{"compound": "ordered Hf₀.₅Zr₀.₅O₂", "space_group": "#7", "system": "(Si_Hf–v_O) defect complex, polar orthorhombic phase, Hf and Zr in alternate (001) planes, charge +2, on the O site with 2 Hf at 2.04 to 2.14 Å and 1 Zr at 2.17 Å, atom: Si with 4 O at 1.66 to 1.70 Å, part of the defect", "method": "r²SCAN", "ground-state q_Bader(Si) [e]": 3.17}
{"compound": "Cu(C₂H₄) on Cu(111)", "method": "r2SCAN+rVV10//rev-vdW-DF2", "remark": "the same calculation in rev-vdW-DF2 missed its lab check", "formation energy E_f with respect to solid copper and gaseous CH₄ and H₂ [eV]": 2.34}